DFT results

Compound, Symmetry, Case, Method, Result
Rb2TaF7, Pmmn, -, DFT (r2SCAN), formation energy per atom -3.5 eV/atom
Zn2GaSbN4, Pc, -, r²SCAN+D4, formation energy per atom -0.2 eV/atom
zinc-blende carborundum, -, -, "derived from diffusion Monte Carlo on cohesion (with LDA's fixed nodes, against r²SCAN+rVV10)", cohesive-energy reduction from diffusion quantum Monte Carlo 0.14 eV/atom
rubidium fluoroborate, Pnma, -, DFT (r2SCAN), mass per unit volume 3.15 g/cm^3; decomposition energy ΔE_d (compound minus competing phases) -299 meV/atom; cohesive energy 5.00 eV/atom
Ba2CuTcO6, I4/mmm, -, DFT (r2SCAN), mean atomic volume 13 Å^3/atom
K3CrTe2, Ibam, -, r²SCAN+rVV10, total magnetic moment per atom 0.0 μB per atom
KV(BO3)2, R-3, -, r²SCAN+rVV10, total magnetic moment per atom 0.0 μB per atom
VMn2FeB, Cmcm, -, DFT (r2SCAN), total magnetic moment per atom 0.0 μB per atom
BaPd4Ge4, I422, compare: mixture, LDA against the same mixture, energy above the competing phase assemblage in the local-density approximation 42 meV/atom
Tl2MnBr5, P3, -, r²SCAN+U+rVV10, total magnetic moment per atom 0.0 μB per atom
CrVO3(OH), Pm, -, r²SCAN+U, mass per unit volume 4.47 g/cm^3; decomposition energy ΔE_d (compound minus competing phases) 19 meV/atom
Rb5Au3S4, C2, -, "PBEsol, from the elastic constants", compressional wave speed in the polycrystal 2.18 km/s; S-wave velocity V_S of the polycrystalline aggregate 1.06 km/s; Debye temperature θ_D calculated from elastic constants 106 K